HSE06 ΔSCF on r2SCAN+rVV10 geometries predicts that an N atom (in C11H24HfN3; bonded to 2 C and Hf; N-C 1.45 Å, N-Hf 2.12 Å) of reacted HfCp(NMe2)3 (turned into C11H24HfN3 (with H from the slab, on O)) on β-Si3N4(0001) with 6.0 OH and 6.0 NH per nm² (coverage 0.67 per nm²) (remark: its lab check passed, but had no case like this; the surface is metastable, as it has a lower form; other products may be lower) has a core-level N 1s binding energy (from the vacuum level of the adsorbate-free surface, calibrated to one measured line) of 402.53 eV and a core-level N 1s binding-energy shift (relative to the substrate's own line) of -0.38 eV.